Computed values

revPBE+D3 gives hexagonal Rb3Sb (space group P63/mmc) (-1.5% uniaxial strain along [1-100]) a lowest optical phonon at the zone centre (negative if imaginary) of 31.53 cm⁻¹.